Simulation summary

| Formula | Space group | Functional | Modulus of rigidity [GPa] | Modulus of elasticity in tension [GPa] | Poisson's ratio | Density ρ [g/cc] | Incompressibility K [GPa] | Universal anisotropy index (5G_V/GR + KV/KR − 6) |
|---|---|---|---|---|---|---|---|---|
| AgZnGaS3 | Cm | r2SCAN meta-GGA | 26.0 | 69.6 | 0.34 | 4.50 | 71.1 | 0.98 |